First-principles data

K4BePAs (#160), neutral P antisite on the Be site (PBe), 28-atom host supercell
functional: DFT (PBE)
average outward displacement of the defect's nearest neighbors: -0.049 angstrom
maximum atomic displacement in the host lattice: 0.395 angstrom

K4Cl3Br (#166), neutral Br vacancy (VBr), +1% equibiaxial strain in (0001) ∥ cubic {111}, supercell size: 32 atoms
functional: DFT (PBEsol)
average outward displacement of the defect's nearest neighbors: -0.003 angstrom
maximum atomic displacement in the host lattice: 0.005 angstrom

GeSi2N4 (#11), neutral Ge antisite on the Si site (GeSi) (site 2 of 2), 28-atom host supercell
functional: DFT (PBE)
average outward displacement of the defect's nearest neighbors: 0.077 angstrom
maximum atomic displacement in the host lattice: 0.086 angstrom

InGaN2 (#115), neutral Ga vacancy (VGa), biaxially strained by -0.5% in the (001) plane (ordered-cell indices), supercell of 32 atoms
functional: DFT (PBEsol)
average outward displacement of the defect's nearest neighbors: 0.319 angstrom
maximum atomic displacement in the host lattice: 0.321 angstrom

Nb3MoS4Se4 (#6), neutral Se vacancy (VSe) (site 2 of 4), 24-atom host supercell
functional: PBE+D3(BJ)
average outward displacement of the defect's nearest neighbors: 0.054 angstrom
maximum atomic displacement in the host lattice: 0.301 angstrom

Y2CeH9 (#164), neutral Y vacancy (VY), 36-atom host supercell
functional: DFT (PBEsol)
average outward displacement of the defect's nearest neighbors: 0.085 angstrom
maximum atomic displacement in the host lattice: 0.306 angstrom

Ge7Si3 (#160), neutral Ge vacancy (VGe) (site 5 of 7), 30-atom host supercell
functional: DFT (PBE)
average outward displacement of the defect's nearest neighbors: -0.366 angstrom
maximum atomic displacement in the host lattice: 0.438 angstrom

Co2PtPd (#65), neutral Pd vacancy (VPd), 32-atom host supercell
functional: DFT (PBE)
average outward displacement of the defect's nearest neighbors: -0.060 angstrom
maximum atomic displacement in the host lattice: 0.078 angstrom

SnPb5S4Se2 (#10), neutral Sn antisite on the Se site (SnSe) (site 1 of 2), 24-atom host supercell
functional: r2SCAN meta-GGA
average outward displacement of the defect's nearest neighbors: 0.007 angstrom
maximum atomic displacement in the host lattice: 0.120 angstrom

MgCuAl4O8 (#216), neutral O vacancy (VO) (next to 3 Al and 1 Mg), 28-atom host supercell
functional: DFT (PBEsol)
average outward displacement of the defect's nearest neighbors: 0.184 angstrom
maximum atomic displacement in the host lattice: 0.197 angstrom

ZrTiO4 (#119), neutral Ti vacancy (VTi), 30-atom host supercell
functional: DFT (PBE)
average outward displacement of the defect's nearest neighbors: 0.201 angstrom
maximum atomic displacement in the host lattice: 0.840 angstrom

TaMo3S6Te2 (#187), neutral Te vacancy (VTe), 36-atom host supercell
functional: PBE+D3(BJ)
average outward displacement of the defect's nearest neighbors: -0.066 angstrom
maximum atomic displacement in the host lattice: 0.084 angstrom

Pb4TeSe3 (#221), neutral Te vacancy (VTe), 32-atom host supercell
functional: DFT (PBEsol)
average outward displacement of the defect's nearest neighbors: -0.164 angstrom
maximum atomic displacement in the host lattice: 0.164 angstrom

Nb2InC MAX phase, neutral In vacancy (VIn), 32-atom host supercell
functional: DFT (PBE)
average outward displacement of the defect's nearest neighbors: -0.007 angstrom
maximum atomic displacement in the host lattice: 0.077 angstrom

In2GaAl3N6 (#8), neutral N vacancy (VN) (next to 3 Al and 1 In), 36-atom host supercell
functional: DFT (PBEsol)
average outward displacement of the defect's nearest neighbors: 0.015 angstrom
maximum atomic displacement in the host lattice: 0.293 angstrom

γ-Ge3N4 (#227), neutral Ge vacancy (VGe) (6-fold site), 28-atom host supercell
functional: DFT (PBEsol)
average outward displacement of the defect's nearest neighbors: 0.133 angstrom
maximum atomic displacement in the host lattice: 0.173 angstrom

Ga2AlAs2Sb (#44), neutral Al vacancy (VAl), 30-atom host supercell
functional: r2SCAN meta-GGA
average outward displacement of the defect's nearest neighbors: -0.290 angstrom
maximum atomic displacement in the host lattice: 0.508 angstrom

K2NaCl3 (#164), neutral Na vacancy (VNa), -1.2% equibiaxial strain in (0001) ∥ cubic {111}, supercell size: 24 atoms
functional: DFT (PBE)
average outward displacement of the defect's nearest neighbors: 0.150 angstrom
maximum atomic displacement in the host lattice: 0.159 angstrom

Ti2Sn2S7Se (#156), neutral Sn antisite on the Ti site (SnTi) (next to 6 S), 36-atom host supercell
functional: PBE+D3(BJ)
average outward displacement of the defect's nearest neighbors: 0.118 angstrom
maximum atomic displacement in the host lattice: 0.129 angstrom

In3Ga2P3As2 (#8), neutral P antisite on the As site (PAs) (site 1 of 2), 30-atom host supercell
functional: DFT (PBE)
average outward displacement of the defect's nearest neighbors: -0.067 angstrom
maximum atomic displacement in the host lattice: 0.070 angstrom

W2MoN3 (#187), neutral Mo vacancy (VMo), 24-atom host supercell
functional: DFT (PBEsol)
average outward displacement of the defect's nearest neighbors: 0.015 angstrom
maximum atomic displacement in the host lattice: 0.085 angstrom

SiGe (#8), neutral Ge vacancy (VGe) (site 2 of 3), 32-atom host supercell
functional: DFT (PBEsol)
average outward displacement of the defect's nearest neighbors: -0.215 angstrom
maximum atomic displacement in the host lattice: 0.360 angstrom

LiCu3 (#139), neutral Li antisite on the Cu site (LiCu) (site 1 of 2), 32-atom host supercell
functional: r2SCAN meta-GGA
average outward displacement of the defect's nearest neighbors: 0.033 angstrom
maximum atomic displacement in the host lattice: 0.041 angstrom

NbMoSe3Te (#156), neutral Mo antisite on the Nb site (MoNb), 24-atom host supercell
functional: r2SCAN+rVV10
average outward displacement of the defect's nearest neighbors: -0.047 angstrom
maximum atomic displacement in the host lattice: 0.106 angstrom